DFT results

r²SCAN+rVV10 gives the reaction Si-CH3 + H2 → Si-H + CH4 of one molecule with one Si-CH3 bond in porous OSG low-k dielectric (SiCOH) with Si:CH3 = 3:2 (represented by Si27C18O45H54) (single site chosen for a low-energy transition state: bond length 1.84 Å, Si under attack with 3 O and 1 C neighbors, departing C with 3 H and 1 Si neighbors and angles to the bond of 109°, 111° and 112°) (remark: the glass is a bond-switching model) a calculated Eg (Γ point, unreacted cell without the molecule) of 6.22 eV, a calculated zone-centre energy gap of the cell before the neighbouring molecule reacts of 6.26 eV, a calculated supercell bandgap at the Γ point in the transition state of 4.90 eV and a calculated product-state energy gap of the cell at the Gamma point of 6.29 eV.

r²SCAN+rVV10 predicts that the reaction Si-O + H2 → Si-H + H-O of one molecule with one Si-O bond in a-SiO2 (one representative site, d(Si–O) = 1.63 Å, ∠Si–O–Si = 128°, attacked Si bound to 4 O, leaving O to 2 Si) (remark: a learned potential made the glass) has a calculated Eg (Γ point, unreacted cell without the molecule) of 6.23 eV, a calculated zone-centre energy gap of the cell before the neighbouring molecule reacts of 6.27 eV, a calculated supercell bandgap at the Γ point in the transition state of 5.45 eV and a calculated product-state energy gap of the cell at the Gamma point of 5.88 eV.

r²SCAN+rVV10 gives the reaction Si-CH3 + HBr → Si-Br + CH4 of one molecule with one Si-CH3 bond in hydrogenated amorphous silicon carbonitride (a-SiCN:H, 39 at.% H, Si36N22C28H54 cell) (one representative reaction site, r(Si–C) = 1.87 Å, first shell of attacked Si: 1 H + 3 C, of leaving C: 3 H + 1 Si, at 105°, 113° and 114° from the C–Si bond) (remark: the glass is a bond-switching model; a higher saddle may lie on the way) a calculated supercell bandgap at the Γ point in the transition state of 3.78 eV.

PBE0-D3(BJ) on r²SCAN+rVV10 geometries gives the reaction Al-O + HF → Al-F + H-O of one molecule with one Al-O bond in a-Zr2Al2O7 (at one 1.75 Å bond of the attacked AlO4 unit, selected for low transition-state energy, the leaving O bound to 2 Al and 1 Zr at 108° and 112° from the bond) (remark: a learned potential made the glass; the molecule falls apart with no barrier; the attacked bond doesn't fully break) a calculated product-state energy gap of the cell at the Gamma point of 6.20 eV.

PBE0-D3(BJ) on r²SCAN+rVV10 geometries predicts that the reaction In-O + H2O → In-OH + H-O of one molecule with one In-O bond in a-InGaZnO4 (at one 2.1 Å bond picked for a low product, with the attacked In bonded to 5 O, and the leaving O to 2 In and 2 Zn at angles of 101°, 119° and 128° to the bond) (remark: a learned potential made the glass; the molecule falls apart with no barrier; the attacked bond doesn't fully break) has a calculated product-state energy gap of the cell at the Gamma point of 3.36 eV.

PBE0-D3(BJ) on r²SCAN+rVV10 geometries gives the reaction Ge-S + H2O → Ge-OH + H-S of one molecule with one Ge-S bond in a-GeS2 (one representative site, d(Ge–S) = 2.22 Å, ∠Ge–S–Ge = 100°, attacked Ge bound to 4 S, leaving S to 2 Ge) (remark: a learned potential made the glass) a calculated Eg (Γ point, unreacted cell without the molecule) of 2.79 eV, a calculated zone-centre energy gap of the cell before the neighbouring molecule reacts of 2.82 eV and a calculated product-state energy gap of the cell at the Gamma point of 2.88 eV.

PBE0-D3(BJ) on r²SCAN+rVV10 geometries gives the reaction Hf-O + NH3 → Hf-NH2 + H-O of one molecule with one Hf-O bond in amorphous HfO2 (at one 1.92 Å bond picked for a low transition state and for a low product, with the attacked Hf bonded to 7 O, and the leaving O to 2 Hf at an angle of 113° to the bond) (remark: a learned potential made the glass; the attacked bond doesn't fully break) a calculated supercell bandgap at the Γ point in the transition state of 5.96 eV and a calculated product-state energy gap of the cell at the Gamma point of 6.30 eV.

r²SCAN+rVV10 predicts that the reaction Si-O + HF → Si-F + H-O of one molecule with one Si-O bond in H-free amorphous silicon oxycarbide with 9 at.% C (Si42C10O64 model) (one bond chosen for a low TS, 1.7 Å long, coordination 3 O + 1 C at the attacked Si and 2 Si at the leaving O, angle at that O 125°) (remark: the glass is a bond-switching model) has a calculated Eg (Γ point, unreacted cell without the molecule) of 5.45 eV, a calculated zone-centre energy gap of the cell before the neighbouring molecule reacts of 5.42 eV, a calculated supercell bandgap at the Γ point in the transition state of 5.49 eV and a calculated product-state energy gap of the cell at the Gamma point of 5.69 eV.

r²SCAN+rVV10 predicts that the reaction Si-N + HBr → Si-Br + H-N of one molecule with one Si-N bond in SiN:H (amorphous, H content 20 at.%, model Si44N62H26) (at one 1.79 Å bond picked for a low product and as typical, with the attacked Si bonded to 1 H and 3 N, and the leaving N to 1 H and 2 Si at angles of 109° and 136° to the bond) (remark: the glass is a bond-switching model; the molecule falls apart with no barrier) has a calculated product-state energy gap of the cell at the Gamma point of 4.31 eV.

r²SCAN+rVV10 gives the reaction Si-CH3 + HCl → Si-Cl + CH4 of one molecule with one Si-CH3 bond in a-SiC:H with 42 at.% H (modeled as Si40C44H60) (single typical site, bond length 1.89 Å, first shell of target Si: 4 C, of leaving C: 3 H and 1 Si, angles to the bond at C: 111°, 111°, 112°) (remark: the glass is a bond-switching model) a calculated Eg (Γ point, unreacted cell without the molecule) of 3.24 eV, a calculated zone-centre energy gap of the cell before the neighbouring molecule reacts of 3.27 eV, a calculated supercell bandgap at the Γ point in the transition state of 3.18 eV and a calculated product-state energy gap of the cell at the Gamma point of 3.23 eV.

PBE0-D3(BJ) on r²SCAN+rVV10 geometries gives the reaction Ta-O + HF → Ta-F + H-O of one molecule with one Ta-O bond in a-Ta2O5 (one representative site, d(Ta–O) = 1.84 Å, ∠Ta–O–Ta = 145°, attacked Ta bound to 6 O, leaving O to 2 Ta) (remark: a learned potential made the glass; the attacked bond doesn't fully break; a higher saddle may lie on the way) a calculated supercell bandgap at the Γ point in the transition state of 5.50 eV.

PBE0-D3(BJ) on r²SCAN+rVV10 geometries gives the reaction B-O + HCl → B-Cl + H-O of one molecule with one B-O bond in borophosphosilicate glass with three B and two P to 14 Si (modelled as Si28B6P4O75) (at one 1.37 Å bond picked for a low transition state, with the attacked B bonded to 3 O, and the leaving O to 1 B and 1 Si at an angle of 118° to the bond) (remark: the glass is a bond-switching model; the attacked bond doesn't fully break) a calculated supercell bandgap at the Γ point in the transition state of 7.14 eV and a calculated product-state energy gap of the cell at the Gamma point of 7.13 eV.

PBE0-D3(BJ) on r²SCAN+rVV10 geometries predicts that the reaction Si-O + H2O → Si-OH + H-O of one molecule with one Si-O bond in a-Si2N2O (site selected as typical, Si–O distance 1.64 Å, first shell of 1 O and 3 N for the attacked Si and 2 Si for the leaving O, Si–O–Si = 114°) (remark: a learned potential made the glass; the attacked bond doesn't fully break) has a calculated supercell bandgap at the Γ point in the transition state of 5.03 eV and a calculated product-state energy gap of the cell at the Gamma point of 5.00 eV.

PBE0-D3(BJ) on r²SCAN+rVV10 geometries predicts that the reaction Ta-N + HF → Ta-F + H-N of one molecule with one Ta-N bond in a-Ta3N5 (one bond selected for low ETS, r = 2.11 Å, CN(attacked Ta) = 7 N, CN(leaving N) = 3 Ta, θ(Ta–N–Ta) = 91° and 138° relative to the bond) (remark: a learned potential made the glass; the molecule splits at another bond first; the attacked bond doesn't fully break) has a calculated product-state energy gap of the cell at the Gamma point of 2.97 eV.

PBE0-D3(BJ) on r²SCAN+rVV10 geometries predicts that the reaction P-O + HF → P-F + H-O of one molecule with one P-O bond in phosphosilicate glass (PSG) with P:Si = 1:8 (Si32P4O74 model) (one typical scissile bond of 1.56 Å, first coordination shell of the attacked P: 4 O, of the leaving O: 1 P and 1 Si subtending 143°) (remark: the glass is a bond-switching model) has a calculated Eg (Γ point, unreacted cell without the molecule) of 7.85 eV, a calculated zone-centre energy gap of the cell before the neighbouring molecule reacts of 7.89 eV and a calculated product-state energy gap of the cell at the Gamma point of 7.86 eV.

PBE0-D3(BJ) on r²SCAN+rVV10 geometries gives the reaction Si-CH3 + H2O → Si-OH + CH4 of one molecule with one Si-CH3 bond in amorphous carbon-doped silicon oxide (SiCOH) with a methyl/Si molar ratio of one third (represented by Si30C10O55H30) (at one 1.83 Å bond picked as typical, with the attacked Si bonded to O at 1.61, O at 1.62, O at 1.64 and C at 1.83 Å, and the leaving C to 3 H and 1 Si at angles of 110°, 111° and 112° to the bond) (remark: the glass is a bond-switching model) a calculated Eg (Γ point, unreacted cell without the molecule) of 8.00 eV, a calculated zone-centre energy gap of the cell before the neighbouring molecule reacts of 7.69 eV, a calculated supercell bandgap at the Γ point in the transition state of 7.54 eV and a calculated product-state energy gap of the cell at the Gamma point of 7.98 eV.